DD-r2SCANH run on NaBeAs in P63/mmc finished: calculated band gap = 2.32 eV
r2SCAN run on Cd2HgBe2S5 in R3m finished: directional harmonic mean hole mass ⟨1/m_h*⟩⁻¹ = 0.619 m₀
PBEsol run on Ga2B2P3Sb in R3m (remark: doubtful) finished: m_e* = 0.36 m₀
PBEsol run on ordered Ga0.5Al0.5BN2 in Amm2, under biaxial strain of +1.6% in the (001) plane finished: lowest ω_opt(Γ) (< 0 if imaginary) = 200.5 cm⁻¹, average lattice thermal conductivity at room temperature = 54.07 W/m-K, mean phonon thermal conductivity κ_ph at room temperature, excluding phonon-isotope scattering = 56.54 W/m-K
rVV10 run on NbTiSSe3 in P3m1 finished: incompressibility = 45 GPa
PBEsol run on Ca2AgCd in P4/mmm finished: incompressibility = 39 GPa
r2SCAN run on In2GaSb2As in P3m1 (remark: metallic, and in good metals electrons carry most of the heat; the lattice part leaves out scattering by electrons, so may be too high) finished: lowest ω_opt(Γ) (< 0 if imaginary) = 33.64 cm⁻¹, average lattice thermal conductivity at room temperature = 12.20 W/m-K, 300 K lattice thermal conductivity (LTC) transverse to the c axis = 12.98 W/m-K, lattice thermal conductivity parallel to c (300 K) = 10.63 W/m-K, mean phonon thermal conductivity κ_ph at room temperature, excluding phonon-isotope scattering = 12.28 W/m-K
WC run on Au2CrO2 in P-3m1, under biaxial strain of -0.5% in the (0001) plane (remark: doubtful: the k-mesh, or the interpolation on it, may be too coarse) finished: total magnetic moment per atom = 0.54 μ_B/atom
HISS+SOC run on Sc2BaSnO6 in R3 finished: calculated lowest direct bandgap = 5.536 eV
PET-MAD-S 1.6 (machine-learned potential) run on GaB2P3 in P3m1, -1.6% biaxial strain in the (0001) plane finished: energy relative to the unstrained structure = 6.351 meV per atom, half-trace of the in-plane stress tensor (compression negative) = -4.587 GPa
MACE-MPA-0 (machine-learned potential) run on ordered Sc0.2In0.8N in I-4m2 finished: mean atomic volume = 15.9 Å³ per atom
r2SCAN run on SbGa2Al2N5 in R3m finished: formation enthalpy = -0.63 eV atom⁻¹
r2SCAN+SOC run on CaPd3B in P4mm finished: near-Fermi-level density of states (DOS, window half-width ≈ 0.2 eV) = 0.343 states/eV per atom
PBEsol run on GaB4N3P2 in Imm2 finished: calculated lowest direct bandgap = 0.825 eV
r2SCAN+rVV10 run on YNi2P2 in P-3m1 finished: formation enthalpy = -1.04 eV atom⁻¹
OFR2 run on wolframite-type GaTaO4 (remark: doubtful) finished: directional harmonic mean hole mass ⟨1/m_h*⟩⁻¹ = 1.311 m₀